A neutral Sc monovacancy (VSc) (14-fold site) in Sc4Rh2PtGa [R-3m] (simulation box of 32 atoms) was studied in hybrid DFT (HSE06), where its density of states within about 0.4 eV of the Fermi level equals 0.393 states/eV per atom.
A slab model of the (110) surface of Y8RuCu2 (slab thickness of about 10 Å, surface indexed in the ordered cell) was studied in PBEsol+SOC, where its density of states within about 0.2 eV of the Fermi level equals 1.216 states/eV per atom.
Within optB86b-vdW, the HfIr2Zn(110) surface [Fm-3m] (d_slab = 8.8 Å) is found to have a work function of 4.7 eV.
Within DFT (LDA), SrAg2Bi2 [P4/nmm] (remark: doubtful: it includes the strain energy of another functional's geometry) is found to have an energy of formation of -0.3 eV per atom.